DFT results

[r²SCAN+rVV10//rev-vdW-DF2] reaction HCOOH* → CHOH* + O* on Ru(0001) precovered with 1.3 hfac per nm², 1.59 nm² cell, hfac: hexafluoroacetylacetonate (remark: the same calculation in rev-vdW-DF2 missed its lab check on clean surfaces' barriers; the clean surface's cell may differ in width): ΔΔE_TS (covered − clean, each vs. gas phase) = 0.18 eV
[optB88-vdW//rev-vdW-DF2] CH3OH* dissociating to CH3* + OH* on Mo(110) carrying 1.7 preadsorbed ethylbenzene per square nanometre, 1.75 nm² cell, PhEt: ethylbenzene (remark: the same calculation in rev-vdW-DF2 missed its lab check on clean surfaces' barriers; the search may have missed a lower arrangement of the layer; the clean surface's cell may differ in width): ΔΔE_TS (covered − clean, each vs. gas phase) = 0.17 eV